{"compound": "Rh4Pt5", "space_group": "I4/mmm", "method": "DFT-HSE06", "energy of formation [eV per atom]": -0.01}
{"compound": "Sr2ZnPAs", "space_group": "#36", "method": "DFT-HSE06", "remark": "doubtful: it includes the strain energy of another functional's geometry", "energy of formation [eV per atom]": -1.07}
{"compound": "Cd3Mg2ZnSe5Te", "space_group": "#8", "method": "DFT-HSE06", "energy of formation [eV per atom]": -0.93}
{"compound": "ordered Sr0.25Ca0.75O3", "space_group": "#5", "method": "DFT-PBEsol", "energy of formation [eV per atom]": -1.49}
{"compound": "ordered GaSb0.25P0.75", "space_group": "#186", "method": "DFT (LDA)", "remark": "doubtful: it includes the strain energy of another functional's geometry", "energy of formation [eV per atom]": -0.28}
{"compound": "La4AgAuSi4", "space_group": "Cm", "method": "PET-OMAD-S (machine-learned potential)", "energy of formation [eV per atom]": -0.77}
{"compound": "Nb2Ir9Rh", "space_group": "#123", "method": "DFT-HSE06", "energy of formation [eV per atom]": -0.49}
{"compound": "TiNb3Al12", "space_group": "Im-3m", "method": "OFR2", "energy of formation [eV per atom]": -0.32}
{"compound": "Mn2FeCo5Ni12", "space_group": "#6", "method": "DFT-PBEsol", "energy of formation [eV per atom]": -0.01}
{"compound": "Sc2NO", "space_group": "#15", "method": "r2SCAN+rVV10", "energy of formation [eV per atom]": -2.86}
{"compound": "Ti2NbSi6", "space_group": "#21", "method": "r2SCAN+D3(BJ)", "energy of formation [eV per atom]": -0.59}
{"compound": "IrRh2S8", "space_group": "#2", "method": "PET-MAD-S 1.6 (machine-learned potential)", "energy of formation [eV per atom]": -0.52}
{"compound": "BaSrRhO3", "space_group": "#12", "method": "DFT-r2SCAN", "energy of formation [eV per atom]": -2.24}
{"compound": "Sr2MgCd3Sb2Bi2", "space_group": "Cm", "method": "AM05", "remark": "doubtful: it includes the strain energy of another functional's geometry", "energy of formation [eV per atom]": -0.49}
{"compound": "ordered MgSn0.25Ge0.75N2", "space_group": "#1", "method": "PET-OMAD-S (machine-learned potential)", "energy of formation [eV per atom]": -0.64}
{"compound": "CsMgTlTe2", "space_group": "#12", "method": "DFT-HSE06", "energy of formation [eV per atom]": -0.91}